Simulation summary

aqueous complexation of [Ag(H2O)4]⁺ by C3H2O4²⁻ yielding [Ag(C3H2O4)(H2O)]⁻ + 3 H2O, ligand, in any protonation state: malonate; r2SCAN-D4/SMD//B3LYP-D4 with 12 explicit outer waters (remark: the same calculation in ωB97M-V/SMD missed its lab check; the method's mean absolute error on like measurements is 1.9 log units); log10 of the binding constant at 25 °C: 1.3
initially bare Si0.5Ge0.5(100), with buckled dimers (p(2×2)), after adsorbing 16.3 F per nm², removal of one surface atom as GeF(g), 1.23 nm^2 surface supercell; HSE06//r2SCAN+rVV10 (remark: not checked against measurements; a rebuilt layer, which a real surface needn't reach; an upper bound; one random arrangement of the alloy); removal energy (at the easiest site found, with any ligands taken from the surface): 3.05 eV
TiN(001)/P4mm-BaTiO3(001)/TiN(001) capacitor under short-circuit boundary conditions, 16 cation planes thick, ending in TiO2 below and BaO above, rock-salt TiN strained to fit the film, abrupt single-domain model, at the bottom electrode; spin-polarized r2SCAN+rVV10 on geometries relaxed without spin (remark: the same calculation in r2SCAN+rVV10 missed its lab check; the electrode is strained by up to 6.1%; carriers spilled into the film in r2SCAN+rVV10, so barriers and fields reflect a pinned band edge, not the interface; rough, as the potential in the film isn't linear; includes any change in the interface's bonding); change in the electron barrier on polarization switching (pointing away from the electrode minus toward it): 0.05 eV
gaseous Rh(thd)(CO)2, name: dicarbonyl(2,2,6,6-tetramethyl-3,5-heptanedionato)rhodium; ωB97M-V//ωB97X-D3(BJ); Rh 4d share of the orbital emptied by vertical ionization: 79 %; Rh 5s share of the orbital emptied by vertical ionization: 12 %; O 2p share of the orbital emptied by vertical ionization: 5 %; root-mean-square radius of the orbital emptied by vertical ionization: 1.2 Å
a-Al2O3 slab with 7.2 surface OH per nm², reaction Mo(C6H6)2 → Mo(C6H6)* + C6H6 at a full inhibitor layer of (dimethylamino)trimethylsilane (bound by SiMe3(NMe2) + H* → SiC3H9* + C2H7N; 2.7 per nm²), less one molecule per cell,, simulation cell cross-section 1.11 nm²; r2SCAN+rVV10 (remark: not checked against measurements; a structure isn't fully relaxed; from a constrained structure, not a true saddle; one patch of a glass that a learned potential made; the slab has a lower form; the true top may be higher); transition-state energy (relative to the separated reactants): 0.44 eV; shift of the transition-state energy by the inhibitor (inhibited less uninhibited surface, each at its best site): -0.47 eV
4H-SiC [P63mc], vacancy of Si next to interstitial F, 4H polytype, charge 0, spin 3/2, on the hexagonal site of Si, about Cs symmetry, nucleus: C with 4 Si at 1.88 to 1.89 Å, 2.87 Å from the atom with the most spin, mean of 2 alike; DD-PBE0 on HSE06 geometries (remark: a state with opposed spins is lower; not HSE06's ground state); isotropic ¹³C hyperfine coupling a: 5.17 MHz; axial ¹³C hyperfine coupling b (A∥ = a + 2b): 1.40 MHz; net spin on the atom (in its Voronoi cell): 0.038 electrons
monoclinic zirconium dioxide, N at the O position, Wyckoff position 4e, coordinated by 3 Zr and 1 O at an average distance of 2.21 Å; HSE06 hybrid DFT; distance from the N atom to its nearest neighbour, O (charge +5): 1.25 Å; displacement of the N atom from the lattice site (charge +5): 1.19 Å; distance from the N atom to its nearest neighbour, O (charge +4): 1.32 Å; displacement of the N atom from the lattice site (charge +4): 1.06 Å; distance from the N atom to its nearest neighbour, O (charge +3): 1.43 Å; displacement of the N atom from the lattice site (charge +3): 0.90 Å
silicon (Si), substitutional Zn, charge 0, spin 1, about C3v symmetry, nucleus: Zn with 4 Si at 2.34 to 2.45 Å, part of the defect and with the most spin; HSE06 hybrid DFT (remark: the ground state is unsure; sensitive to the k-mesh); net spin on the atom (in its Voronoi cell): 0.248 electrons; net s spin on the atom (in its PAW sphere): -0.005 electrons; net p spin on the atom (in its PAW sphere): 0.117 electrons; net d spin on the atom (in its PAW sphere): 0.017 electrons
gas-phase dissociative electron attachment e⁻ + ReO2Me → ReO2⁻ + CH3; B2GP-PLYP-D3(BJ)//ωB97X-D3(BJ) (remark: not checked against measurements); thermochemical threshold energy at 0 K: 1.08 eV
platinum dialuminide (PtAl2) [Fm-3m, cubic], CaF2 prototype, tensile axis ∥ [111], all other σ_ij = 0; RPBE (remark: not checked against measurements; in r2SCAN an instability sets in before the peak); engineering tensile strain at the peak stress: 32.5 %
Co–ring bond cleavage in adsorbed Co(cyclo[C(CHCH3)CHCHCHCH]) on Co(0001), giving Co* and cyclo[C(CHCH3)CHCHCHCH]*; rev-vdW-DF2 (remark: this method missed its lab check); activation barrier from the adsorbed reactant: 0.20 eV
clean Cu(111), O atom (bonded to H and C; donating an H bond to O) of intact adsorbed acetylacetone (enol), adsorbed at an areal density of 1.14/nm²; PBEsol ΔSCF on r2SCAN+rVV10 geometries (remark: not checked against measurements); core-level O 1s binding-energy shift (relative to O bonded to H and C in gaseous Hacac, after adding the adsorbate-free surface's work function): -0.96 eV